Calculations on rhombohedral Al4PAsSb2 [R3m, No. 160] with CAM-B3LYP+SOC yield a bulk modulus of 69 GPa. Calculations on rhombohedral InAl4P3Sb2 [R3m, No. 160] with DFT (PBEsol) yield a bulk modulus of 66 GPa. Calculations on trigonal La3Tl2Zn [P-3m1, No. 164] with PET-OMat-S (machine-learned potential) yield a bulk modulus of 42 GPa. With PBEsol+D3(BJ), we obtain for Mg6PbO8 [Fm-3m] a bulk modulus of 135 GPa.